First-principles data

Compound, Space group, Case, Method, Result, observed
rocksalt lead selenide, -, based on the r²SCAN-rVV10 crystal structure, G0W0 from r2SCAN, calculated Eg 0.89 eV, "band gap = 0.28 eV (300 K, direct)"
Bi12SiO20, I23, -, PBE+D3, calculated minimum direct band gap 2.72 eV, -
NaI, Fm-3m, -, DFT-r2SCAN, enthalpy of formation -1.49 eV/atom, formation enthalpy = -288 kJ/mol (298 K)
dichromium nitride (Cr2N), #162, -, DFT (LDA), enthalpy of formation -0.68 eV/atom, "formation enthalpy = -30.8 kcal/mol (298.15 K, combustion calorimetry)"